DFT results

* KTlSeS in Ima2, +1.5% uniaxial strain along [010]: DFT-LDA computed band gap 1.13 eV
* Zr2CoNi in P21/m: DFT (PBEsol) density of states within about 0.2 eV of the Fermi level 0.840 states/eV per atom
* BaGeSi in P-6m2: DFT (r2SCAN) volume 26.9 Å³/atom
* Ta2PtGa3 in R-3m: hybrid DFT (HSE06) formation energy -0.48 eV/atom
* Cu7Si in Fm-3m, -1% uniaxial strain along [110]: DFT (r2SCAN) lowest optical phonon at the zone centre (negative if imaginary) 84.90 cm⁻¹
* Zr4W in I4/m, on the lattice of Ti4W: DFT (r2SCAN) (remark: without LO-TO splitting) highest zone-center phonon 244 cm-1
* Zn3SeTe2 in Cc: DFT-LDA hole mass (harmonic mean over directions) 0.201 m_e
* Na2GeN2 in I4/mmm, +1.5% biaxial strain in the (100) plane: DFT (r2SCAN) (remark: without LO-TO splitting) highest zone-center phonon 963 cm-1